Simulation summary

According to r2SCAN, one excess B atom in cubic cobalt disilicide (CoSi2) (#225) (in a Co site, the original Co pushed off it) (remark: probably only metastable against splitting into two defects) has a distance of the B defect from the nearest ideal Co lattice position of 0.00 Å.